Calculated properties

Task: estimate the DFT (r2SCAN) result for an ordinary Si–Si bond with additional Cl in the vicinity of the interface of SiO2 with (001) silicon (model 3) (Si side of interface 1, d = 1.6 Å) (remark: one site in one model; the passivant doesn't stay bonded at the defect; the defect moves or rebonds away from this site; not checked against measurements).
Answer: chlorine binding energy (positive when bound, relative to the free atom) for a charge-conserving reaction at q = +1 2.86 eV

Task: estimate the DFT (r2SCAN) result for O vacancy with added Cl near the amorphous HfO2/amorphous SiO2 interface (distance from interface 1 into the amorphous HfO2: 5.5 Å) (remark: one site in one model; a lower structure may be missing; not checked against measurements).
Answer: chlorine binding energy (positive when bound, relative to the free atom) for a charge-conserving reaction at q = +2 1.30 eV, detachment energy of chlorine as a free atom when the Fermi level lies at the valence band edge of amorphous HfO2 1.36 eV and energy gain on capture of a free Cl atom (positive if bound), Fermi level at the centre of the a-HfO2 gap 3.59 eV

Q: What does HISS give for a V_N+Cl defect near the interface of a pseudomorphic Al0.25Ga0.75N film on GaN(0001) (d = 1.6 Å into GaN, interface 1: Ga-polar GaN(0001)/Al0.25Ga0.75N) (remark: one site in one model; not checked against measurements)?
A: The chlorine binding energy (positive when bound, relative to the free atom) for a charge-conserving reaction at q = +2 is 4.14 eV, the E_bind(Cl) (relative to the isolated atom, εF at the VBM of GaN, positive if exothermic) is 3.23 eV, the energy cost of removing the bound Cl as a free atom with EF at mid-gap of GaN is 2.97 eV and the energy cost of removing the bound Cl as a free atom with EF at the conduction band edge of GaN is 0.09 eV.

Task: estimate the hybrid DFT (HSE06) result for a near-interface Si dangling bond (three Si–C back bonds) in Al2O3/4H-SiC(0001) after Cl addition (at a depth of 0.9 Å in 4H-SiC, measured from interface 1 between its Si face (0001) and Al2O3) (remark: one site in one model; the site was built around H, so may be tight; a lower structure may be missing; the passivant also bonds to other atoms; not checked against measurements).
Answer: chlorine binding energy (positive when bound, relative to the free atom) for a charge-conserving reaction at q = 0 4.24 eV, Eb(Cl) (free-atom reference, EF = EV of 4H-SiC, positive if bound) 2.59 eV, chlorine binding energy referenced to the isolated atom (Fermi energy at the center of the 4H-SiC bandgap, positive if favorable) 4.16 eV and Cl binding energy Eb (free-atom reference, positive if bound, EF at the 4H-SiC CBM) 3.65 eV

Q: What does HISS give for O vacancy with added Cl near the amorphous Al2O3/amorphous SiO2 interface (distance from interface 1 into the amorphous Al2O3: 1.2 Å) (remark: one site in one model; a nearby site is lower; a lower state of another sort isn't counted; includes a wider rearrangement of the stack; a lower structure may be missing; not checked against measurements)?
A: The detachment energy of chlorine as a free atom when the Fermi level lies at the valence band edge of amorphous Al2O3 is -0.09 eV and the energy gain on capture of a free Cl atom (positive if bound), Fermi level at the centre of the a-Al2O3 gap is 3.16 eV.

Task: estimate the HISS result for a Ga dangling bond (backed by three N) after Cl addition, near the interface of SiO2 on the polar faces of Al0.25Ga0.75N (0.5 Å into Al0.25Ga0.75N from its metal-face (0001) plane, which forms interface 1 with SiO2) (remark: one site in one model; the site was built around H, so may be tight; a lower structure may be missing; the passivant also bonds to other atoms; not checked against measurements).
Answer: chlorine binding energy (positive when bound, relative to the free atom) for a charge-conserving reaction at q = 0 4.58 eV, E_bind(Cl) (relative to the isolated atom, εF at the VBM of Al0.25Ga0.75N, positive if exothermic) 0.96 eV, energy cost of removing the bound Cl as a free atom with EF at mid-gap of Al0.25Ga0.75N 3.26 eV and energy cost of removing the bound Cl as a free atom with EF at the conduction band edge of Al0.25Ga0.75N 4.24 eV

Task: estimate the hybrid DFT (HSE06) result for a Si dangling-bond site (backing atoms Si, Si, O) with incorporated chlorine in the vicinity of the interface of HfSiO4 with (001)-oriented Si (0.6 Å into the silicon from its lower (001) interface with HfSiO4 (interface 2)) (remark: one site in one model; the site was built around H, so may be tight; a lower structure may be missing; not checked against measurements).
Answer: chlorine binding energy (positive when bound, relative to the free atom) for a charge-conserving reaction at q = 0 3.62 eV, Cl binding energy with respect to the isolated atom, Fermi energy at the valence-band edge of Si (positive if binding is favourable) 3.25 eV, BE relative to gas-phase atomic Cl (EF = (EC + EV)/2 of Si, positive = favorable binding) 3.62 eV and chlorine binding energy referenced to the free atom for a Fermi level at the silicon conduction band edge (positive when bound) 3.62 eV

Q: What does hybrid DFT (HSE06) give for O vacancy with added Cl near the amorphous HfO2/amorphous InGaZnO4 interface (distance from interface 1 into the amorphous HfO2: 0.0 Å) (remark: one site in one model; includes a wider rearrangement of the stack; a lower structure may be missing; not checked against measurements)?
A: The detachment energy of chlorine as a free atom when the Fermi level lies at the valence band edge of amorphous InGaZnO4 is 0.91 eV, the energy gain on capture of a free Cl atom (positive if bound), Fermi level at the centre of the a-InGaZnO4 gap is 2.22 eV and the dissociation energy for release of a free Cl atom, EF = E_CBM of a-InGaZnO4 is 3.54 eV.